{"compound": "MgPdGa", "space_group": "No. 107", "system": "(100) facet, film 8.1 angstroms in thickness", "method": "HSE06", "remark": "doubtful: it includes the strain energy of another functional's geometry", "surface energy σ [J/m2]": 1.28}
{"compound": "Mo5Ag", "space_group": "No. 12", "system": "(100) facet, film 7.7 angstroms in thickness", "method": "HISS", "remark": "doubtful: it includes the strain energy of another functional's geometry", "surface energy σ [J/m2]": 2.92}
{"compound": "ordered Ga0.5Al0.5As", "space_group": "No. 44", "system": "(100) facet, film 7.4 angstroms in thickness", "method": "LDA", "remark": "doubtful: it includes the strain energy of another functional's geometry", "surface energy σ [J/m2]": 0.66}
{"compound": "MoRu", "space_group": "No. 5", "system": "(100) facet, film 3.5 angstroms in thickness", "method": "PET-OMat-S (machine-learned potential)", "surface energy σ [J/m2]": 2.61}
{"compound": "K2S2O5", "space_group": "P21/m", "system": "(010) surface, 9.2 Å film", "method": "r2SCAN", "surface energy σ [J/m2]": 0.31}
{"compound": "Ge5S2SeTe2", "space_group": "No. 8", "system": "(010) facet, film 7.9 angstroms in thickness", "method": "MS-PBEl", "remark": "doubtful: it includes the strain energy of another functional's geometry", "surface energy σ [J/m2]": 0.12}
{"compound": "Hf3Fe2Cu", "space_group": "P4/mmm", "system": "(110) surface, 4.4 Å film", "method": "PBEsol", "surface energy σ [J/m2]": 1.96}
{"compound": "Rb4PtAs2", "space_group": "R-3m", "system": "(11-20) surface, 11.6 Å film", "method": "r2SCAN", "surface energy σ [J/m2]": 0.28}
{"compound": "Ag3Cu2", "space_group": "No. 129", "system": "(101) facet, film 11.2 angstroms in thickness", "method": "r2SCAN", "surface energy σ [J/m2]": 1.23}
{"compound": "BaLa3", "space_group": "P4/mmm", "system": "(110) surface, 5.2 Å film", "method": "PBEsol", "surface energy σ [J/m2]": 0.66}
{"compound": "SrZnAsF", "space_group": "No. 129", "system": "(100) facet, film 8.1 angstroms in thickness", "method": "LDA", "remark": "doubtful: it includes the strain energy of another functional's geometry", "surface energy σ [J/m2]": 0.79}
{"compound": "Sr3AuIn3Ge2", "space_group": "No. 189", "system": "(10-10) facet, film 13.0 angstroms in thickness", "method": "r2SCAN", "surface energy σ [J/m2]": 0.77}